Compound; Symmetry; System; Method; Result
WY6O12; R-3, no. 148; F replacing O, site 18f at 0.03 0.22 0.4; r²SCAN with HSE06 band edges; emission width at 300 K (hole capture at charge 0) 0.66 eV
TlGdTe2; R-3m; (10-14) surface, ending in Te over TlGd; r²SCAN+rVV10; tensile surface stress averaged over directions 0.3 N/m